DFT results

V_O–F complex near the a-SiO2/a-InGaZnO4 interface, model 2, 2.3 Å deep in a-InGaZnO4, measured from interface 1 | r2SCAN (remark: one site in one model; the defect moves or rebonds away from this site; an unsure charge correction; a lower structure may be missing; not checked against measurements) | binding energy of F relative to interstitial F at 7.0 Å into the amorphous InGaZnO4, positive for bound, E_F at the a-InGaZnO4 VBM 0.64 eV